Computed values

r²SCAN predicts that Y3Ir2PtIn2Sn [Amm2] has a Sn 5p electron count per atom (filled states) of 2.8 and an occupied Sn 5p band center relative to the Fermi level of -3.27 eV.
r²SCAN+rVV10 predicts that YScSbTe [R3m] has an Y 4d electron count per atom (filled states) of 2.2, an occupied Y 4d band center relative to the Fermi level of -2.67 eV, a Sc 3d electron count per atom (filled states) of 1.8, an occupied Sc 3d band center relative to the Fermi level of -2.63 eV, a Sb 5s electron count per atom (filled states) of 1.5 and an occupied Sb 5s band center relative to the Fermi level of -9.75 eV.
r²SCAN predicts that Hf6IrBi2 [P-62m] has a Bi 6p electron count per atom (filled states) of 3.6 and an occupied Bi 6p band center relative to the Fermi level of -3.91 eV.
r²SCAN predicts that Gd3AlO [Pm-3m] has an O 2p electron count per atom (filled states) of 4.8 and an occupied O 2p band center relative to the Fermi level of -6.33 eV.